Compound  Symmetry  System  Method  Remark  Result
nickel germanide (NiGe)  P4/nmm  (001) face, slab thickness = 14.4 Å  r2SCAN  -  work function 4.75 eV
MnGe4Se5  I4  -  optPBE-vdW  doubtful: the gap is so narrow that the bands may be inverted  mh* (harmonic average over directions) 0.193 m_0